crystal; space group; system; theory; remark; formation energy per atom [eV per atom]
Sn3Ge2Pb7; P3m1; -; revTPSS; doubtful: it includes the strain energy of another functional's geometry; 0.32
Nb4MoIr3; I4/mmm; -; rev-vdW-DF2; doubtful: it includes the strain energy of another functional's geometry; -0.28
V5Ru3; P4/mmm; -; RPA@r²SCAN; -; -0.32
LiNbRhAl; F-43m; -; optB88-vdW; -; -0.56
LaScOS2; P4/nmm; -; vdW-DF-cx; -; -2.81
ordered Y2Si0.5Ge0.5Te; Imma; ordered Imma structure with 62% unlike-atom pairs; PET-OMAD-S (machine-learned potential); -; -1.17
GePb5C2; Pm; -; PBEsol; -; 0.60
KSeO4; P-1; -; PBEsol; -; -1.02